First-principles data

According to r²SCAN+rVV10 on rescaled r²SCAN geometries, Cl trapped at a vacancy of W in WC [P-6m2] (Cl next to 5 W and 5 C, host C displaced off the lattice sites) (remark: not checked against measurements; the small cell strains the interstitial, raising its energy) has a binding energy of interstitial chlorine to the vacancy excluding ZPE (positive for attraction) of 6.74 eV and a trapping energy of interstitial chlorine at the vacancy (positive if trapping is favourable, including r2SCAN zero-point energy) of 6.75 eV.